First-principles data

Formula  Space group  Functional  Result
AuPdCa$_{2}$  #38  HSEsol+SOC  electronic DOS in a window of about ±0.2 eV centered on the Fermi energy 0.363 states/eV per atom; mean carrier speed at the Fermi energy 6.123 10⁵ m/s
PtTe$_{5}$  #65  r2SCAN+rVV10  a-axis lattice constant 4.024 Å; cell length b 14.74 Å; c-axis lattice parameter 6.020 Å; mass per unit volume 7.749 g/cm3; mean nearest-neighbor separation 2.845 Å; distance from tellurium to the closest atom in its first coordination shell 2.685 Å